{"formula": "Hf2Cu2AlSiAs2", "sg": "P-4m2", "xc": "PET-OMat-S (machine-learned potential)", "bulk modulus K [GPa]": 120}
{"formula": "zinc metaborate", "sg": "I4/m", "xc": "MACE-MPA-0 (machine-learned potential)", "bulk modulus K [GPa]": 42}
{"formula": "PSb2Te4", "sg": "R-3m", "xc": "DFT (LDA)", "bulk modulus K [GPa]": 52}
{"formula": "TaRh6Ga", "sg": "P4/mmm", "xc": "PET-OMat-S (machine-learned potential)", "bulk modulus K [GPa]": 220}